Computed values

niccolite (nickel monoarsenide) was studied in DFT (PBE), where its density of states within about 0.2 eV of the Fermi level equals 0.543 states/eV per atom and its mean Fermi velocity equals 5.794 10⁵ m/s.

HfVCSi (P4/mmm) (in the HfZrCSi lattice) was studied in DFT-LDA, where its density of states within about 0.2 eV of the Fermi level equals 0.791 states/eV per atom, its mean Fermi velocity equals 2.659 10⁵ m/s and its largest spin moment on one atom equals 0.000 μB.

HfB2 (hafnium diboride) (P6/mmm) (in the TiB2 lattice) was studied in DFT (PBE), where its density of states within about 0.2 eV of the Fermi level equals 0.091 states/eV per atom.

Within DFT (PBE), L12 Ni3Ge (uniaxial strain ε = +1.6% along [111]) (remark: doubtful) is found to have a density of states within about 0.2 eV of the Fermi level of 0.502 states/eV per atom.

Within r2SCAN meta-GGA, B2 ruthenium monoaluminide (pressurized to 2.5 GPa) is found to have a density of states within about 0.2 eV of the Fermi level of 0.746 states/eV per atom, a mean Fermi velocity of 5.879 10⁵ m/s, a Drude plasma energy (mean over directions) of 8.110 eV and a resistivity times mean free path, ρλ (mean over directions) of 5.500 10⁻¹⁶ Ω m².

antiperovskite Ni3ZnN was studied in DFT (PBE), where its density of states within about 0.2 eV of the Fermi level equals 0.630 states/eV per atom.

rock-salt indium(II) telluride (pressurized to 2 GPa) was studied in r2SCAN meta-GGA, where its density of states within about 0.2 eV of the Fermi level equals 0.449 states/eV per atom, its mean Fermi velocity equals 10.02 10⁵ m/s, its Drude plasma energy (mean over directions) equals 6.872 eV and its resistivity times mean free path, ρλ (mean over directions) equals 11.82 10⁻¹⁶ Ω m².

TaWN (P3m1) was studied in DFT (PBEsol), where its density of states within about 0.2 eV of the Fermi level equals 0.578 states/eV per atom, its mean Fermi velocity equals 6.257 10⁵ m/s, its shear modulus (Hill average) equals 105.4 GPa, its Young's modulus (Hill average) equals 284.7 GPa, its elastic constant C11 equals 446.9 GPa and its elastic constant C12 equals 192.5 GPa.

Within DFT (PBE), Hf2Ni (I4/mcm) is found to have a density of states within about 0.2 eV of the Fermi level of 0.987 states/eV per atom.

YB2 (yttrium diboride) (P6/mmm) (in the ScB2 lattice) was studied in DFT (PBEsol), where its density of states within about 0.2 eV of the Fermi level equals 0.410 states/eV per atom and its mean Fermi velocity equals 5.363 10⁵ m/s.

Within r2SCAN meta-GGA, φ-AgIn2 (I4/mcm) (+1% biaxial strain parallel to (001)) is found to have a density of states within about 0.2 eV of the Fermi level of 0.393 states/eV per atom and a mean in-plane stress, positive in tension of 1.055 GPa.

Within r2SCAN meta-GGA, TiTaC (R3m) is found to have a density of states within about 0.2 eV of the Fermi level of 0.644 states/eV per atom, a mean Fermi velocity of 3.796 10⁵ m/s, a Drude plasma energy (mean over directions) of 4.649 eV, a Drude plasma energy (in the basal plane) of 4.325 eV, a Drude plasma energy (along c) of 5.236 eV and a resistivity times mean free path, ρλ (mean over directions) of 10.01 10⁻¹⁶ Ω m².

WTaCSi (Pmm2) was studied in DFT (PBE), where its density of states within about 0.2 eV of the Fermi level equals 0.425 states/eV per atom and its mean Fermi velocity equals 3.965 10⁵ m/s.

Within DFT (PBE), cubic rhenium(VI) oxide (remark: doubtful) is found to have a density of states within about 0.2 eV of the Fermi level of 0.218 states/eV per atom.

Ag2CuRu (P3m1) (on the lattice of Ag2CuAl) was studied in DFT (PBEsol), where its density of states within about 0.2 eV of the Fermi level equals 0.851 states/eV per atom, its mean Fermi velocity equals 3.704 10⁵ m/s, its spin polarisation near the Fermi level equals 0.43 %, its Drude plasma energy (mean over directions) equals 5.519 eV, its Drude plasma energy (in the basal plane) equals 5.844 eV and its Drude plasma energy (along c) equals 4.805 eV.

ZrNb2CN2 (I4/mmm) was studied in r²SCAN+D3(BJ)+SOC, where its density of states within about 0.2 eV of the Fermi level equals 0.372 states/eV per atom.

TiRuAl (I4mm) was studied in r2SCAN meta-GGA, where its density of states within about 0.2 eV of the Fermi level equals 0.358 states/eV per atom, its mean Fermi velocity equals 2.795 10⁵ m/s, its spin polarisation near the Fermi level equals 39.95 %, its shear modulus (Hill average) equals 92.59 GPa, its Young's modulus (Hill average) equals 235.8 GPa and its elastic constant C11 equals 302.5 GPa.

hexagonal tungsten monocarbide (pressurized to 7.5 GPa) was studied in DFT (PBEsol), where its density of states within about 0.2 eV of the Fermi level equals 0.144 states/eV per atom, its Drude plasma energy (mean over directions) equals 3.391 eV, its Drude plasma energy (in the basal plane) equals 3.428 eV, its Drude plasma energy (along c) equals 3.316 eV, its resistivity times mean free path, ρλ (mean over directions) equals 24.22 10⁻¹⁶ Ω m² and its resistivity times mean free path, ρλ (in the basal plane) equals 22.99 10⁻¹⁶ Ω m².

Within r2SCAN meta-GGA, ZrNbSi (P3m1) is found to have a density of states within about 0.2 eV of the Fermi level of 0.593 states/eV per atom, a mean Fermi velocity of 4.702 10⁵ m/s, a shear modulus (Hill average) of 41.97 GPa, a Young's modulus (Hill average) of 113.0 GPa, an elastic constant C11 of 182.3 GPa and an elastic constant C12 of 76.87 GPa.

Within DFT (PBEsol), NiAs-type PtSn (P63/mmc) (at 6 GPa) is found to have a density of states within about 0.2 eV of the Fermi level of 0.346 states/eV per atom, a mean Fermi velocity of 10.03 10⁵ m/s, a shear modulus (Hill average) of 49.30 GPa, a Young's modulus (Hill average) of 135.4 GPa, an elastic constant C11 of 215.2 GPa and an elastic constant C12 of 172.8 GPa.

Within DFT (PBEsol), HfNbC2 (P4/mmm) is found to have a density of states within about 0.2 eV of the Fermi level of 0.297 states/eV per atom, a mean Fermi velocity of 7.097 10⁵ m/s, a shear modulus (Hill average) of 207.3 GPa, a Young's modulus (Hill average) of 501.7 GPa, an elastic constant C11 of 549.2 GPa and an elastic constant C12 of 193.1 GPa.

A7 elemental antimony (+2% biaxial strain parallel to (0001)) was studied in DFT (PBE) (remark: doubtful), where its density of states within about 0.2 eV of the Fermi level equals 0.056 states/eV per atom.

AuGa2 (Fm-3m) (+3% uniaxial strain along [001]) was studied in DFT (PBE), where its density of states within about 0.2 eV of the Fermi level equals 0.332 states/eV per atom, its mean Fermi velocity equals 10.96 10⁵ m/s, its energy relative to the unstrained cell equals 1.576 meV/atom and its uniaxial stress, positive in tension equals 0.925 GPa.

Within vdW-DF-C09, Ti2Cd (I4/mmm) (-0.8% biaxial strain parallel to (001)) is found to have a density of states within about 0.2 eV of the Fermi level of 0.610 states/eV per atom, a mean Fermi velocity of 2.980 10⁵ m/s, an energy relative to the unstrained cell of 1.119 meV/atom and a mean in-plane stress, positive in tension of -1.445 GPa.

Within DFT (PBE), Hf3MoN4 (P-6m2) is found to have a density of states within about 0.2 eV of the Fermi level of 0.531 states/eV per atom.

AgAl (P213) was studied in DFT (PBEsol), where its density of states within about 0.2 eV of the Fermi level equals 0.247 states/eV per atom.

Within revPBE, MoSi2-type Ti2Pd (I4/mmm) (+0.75% biaxial strain in the (001) plane) is found to have a density of states within about 0.2 eV of the Fermi level of 0.672 states/eV per atom, a mean Fermi velocity of 3.955 10⁵ m/s, an energy relative to the unstrained cell of 0.866 meV/atom and a mean in-plane stress, positive in tension of 1.221 GPa.

L12 ScPt3 was studied in DFT (PBEsol), where its density of states within about 0.2 eV of the Fermi level equals 0.672 states/eV per atom, its mean Fermi velocity equals 3.925 10⁵ m/s, its Drude plasma energy (mean over directions) equals 4.893 eV and its resistivity times mean free path, ρλ (mean over directions) equals 10.22 10⁻¹⁶ Ω m².

Within DFT (PBEsol), AlB2-type TaB2 (P6/mmm) (+5.4% shear strain between [1-100] and [0001]) is found to have a density of states within about 0.2 eV of the Fermi level of 0.314 states/eV per atom, a mean Fermi velocity of 8.847 10⁵ m/s, a Drude plasma energy (mean over directions) of 8.953 eV, a resistivity times mean free path, ρλ (mean over directions) of 6.029 10⁻¹⁶ Ω m², an energy relative to the unstrained cell of 18.96 meV/atom and a shear stress of 12.53 GPa.

Zr2VN3 (P-3m1) was studied in DFT (PBEsol) (remark: doubtful), where its density of states within about 0.2 eV of the Fermi level equals 0.498 states/eV per atom, its shear modulus (Hill average) equals 157.5 GPa, its Young's modulus (Hill average) equals 398.1 GPa, its elastic constant C11 equals 466.4 GPa, its elastic constant C12 equals 155.2 GPa and its elastic constant C13 equals 209.9 GPa.

Within r2SCAN meta-GGA, AlC2 (P6/mmm) (in the AlB2 lattice) is found to have a density of states within about 0.2 eV of the Fermi level of 0.381 states/eV per atom, a mean Fermi velocity of 9.510 10⁵ m/s, a Drude plasma energy (mean over directions) of 12.19 eV, a Drude plasma energy (in the basal plane) of 13.51 eV, a Drude plasma energy (along c) of 9.001 eV and a resistivity times mean free path, ρλ (mean over directions) of 3.997 10⁻¹⁶ Ω m².

Within LDA+SOC, RuCu2Al (Fm-3m) (in the ZrCu2Al lattice) is found to have a density of states within about 0.2 eV of the Fermi level of 0.717 states/eV per atom and a mean Fermi velocity of 3.171 10⁵ m/s.